According to DFT-PBEsol, Ni2CuIn [P4/mmm] has an elastic constant C13 of 142.2 GPa, an elastic constant C33 of 215.0 GPa, an elastic constant C44 of 105.9 GPa, an unscreened plasma energy averaged over polarisation directions of 4.413 eV, an ab-plane unscreened plasma frequency of 3.816 eV and an intraband plasma energy for polarisation parallel to the c axis of 5.413 eV.
According to DFT (r2SCAN), HfAg2Au [I4/mmm] has an elastic constant C13 of 118.9 GPa, an elastic constant C33 of 157.0 GPa, an elastic constant C44 of 64.87 GPa, a VRH Poisson's ratio of 0.374, a polycrystalline longitudinal sound velocity of 3.731 km s⁻¹ and a vt (polycrystal) of 1.674 km s⁻¹.
According to DFT (LDA), InSb2O4Br [P4/mmm] has an elastic constant C13 of 45.01 GPa, an elastic constant C33 of 98.69 GPa, an elastic constant C44 of 33.32 GPa, a VRH Poisson's ratio of 0.281, a polycrystalline longitudinal sound velocity of 4.757 km s⁻¹ and a vt (polycrystal) of 2.624 km s⁻¹.
According to DFT-PBEsol, Sr3La4O9 [R32] has an elastic constant C13 of 61.18 GPa, an elastic constant C33 of 164.2 GPa, an elastic constant C44 of 24.98 GPa, a VRH Poisson's ratio of 0.355, a polycrystalline longitudinal sound velocity of 5.096 km s⁻¹ and a vt (polycrystal) of 2.413 km s⁻¹.
According to DFT-PBEsol, TiPd2Sb [P4/mmm] has an elastic constant C13 of 120.6 GPa, an elastic constant C33 of 263.1 GPa, an elastic constant C44 of 46.18 GPa, an unscreened plasma energy averaged over polarisation directions of 3.493 eV, an ab-plane unscreened plasma frequency of 3.173 eV and an intraband plasma energy for polarisation parallel to the c axis of 4.058 eV.
According to DFT-PBEsol, dilanthanum tritelluride (La2Te3) [R-3c] has an elastic constant C13 of 34.74 GPa, an elastic constant C33 of 43.00 GPa, an elastic constant C44 of 10.37 GPa, a VRH Poisson's ratio of 0.417, a polycrystalline longitudinal sound velocity of 3.039 km s⁻¹ and a vt (polycrystal) of 1.147 km s⁻¹.
According to LDA+SOC, CaMgPH [P4/nmm] has an elastic constant C13 of 35.38 GPa, an elastic constant C33 of 56.61 GPa, an elastic constant C44 of 35.76 GPa, a VRH Poisson's ratio of 0.227, a polycrystalline longitudinal sound velocity of 6.298 km s⁻¹ and a vt (polycrystal) of 3.744 km s⁻¹.
According to hybrid DFT (HSE06), chalcopyrite zinc germanium dinitride has an elastic constant C13 of 150.5 GPa, an elastic constant C33 of 266.1 GPa, an elastic constant C44 of 153.1 GPa, a VRH Poisson's ratio of 0.264, a polycrystalline longitudinal sound velocity of 7.346 km s⁻¹ and a vt (polycrystal) of 4.160 km s⁻¹.
According to hybrid DFT (HSE06), AuAg2In [I4/mmm] has an elastic constant C13 of 82.33 GPa, an elastic constant C33 of 110.7 GPa, an elastic constant C44 of 36.42 GPa and a VRH Poisson's ratio of 0.390.
At the hybrid DFT (HSE06) level, BaLaTe2 [R-3m] shows an elastic constant C13 of 34.15 GPa, an elastic constant C33 of 63.97 GPa, an elastic constant C44 of 37.01 GPa, a VRH Poisson's ratio of 0.270, a polycrystalline longitudinal sound velocity of 3.572 km s⁻¹ and a vt (polycrystal) of 2.006 km s⁻¹.
At the DFT-PBEsol level, TaRuCu2 [I4/mmm] shows an elastic constant C13 of 170.2 GPa, an elastic constant C33 of 284.5 GPa, an elastic constant C44 of 127.0 GPa, an unscreened plasma energy averaged over polarisation directions of 4.742 eV, an ab-plane unscreened plasma frequency of 5.175 eV and an intraband plasma energy for polarisation parallel to the c axis of 3.728 eV.
At the DFT-PBEsol level, BaIrNiCu [R3m] shows an elastic constant C13 of 23.91 GPa, an elastic constant C33 of 129.7 GPa, an elastic constant C44 of 10.19 GPa, an unscreened plasma energy averaged over polarisation directions of 2.931 eV, an ab-plane unscreened plasma frequency of 3.425 eV and an intraband plasma energy for polarisation parallel to the c axis of 1.520 eV.